DFT results

| crystal | symmetry | system | measured | method | result |
|---|---|---|---|---|---|
| Ag2CuSn | P21/m, #11 | (010) surface, 4.5 Å film | - | r²SCAN | nearest-neighbor distance averaged over all atoms 2.709 Å; film thickness (nucleus to nucleus) 2.551 Å; shortest interatomic contact 2.616 Å |
| α-Ga2O3 | R-3c, #167 | (0001) surface, 9.1 Å film | bulk Ga2O3 (α (corundum), R-3c): smallest direct gap = 5.3 eV | PW91 | calculated minimum direct band gap 2.708 eV |